{"compound": "YPd7", "space_group": "Fm-3m", "method": "HSE06 hybrid DFT", "Poisson's ratio (Voigt–Reuss–Hill average)": 0.388, "longitudinal sound speed in the polycrystalline material [km s⁻¹]": 4.239, "v_t (polycrystal) [km s⁻¹]": 1.811, "θ_D from elastic constants [K]": 241.7}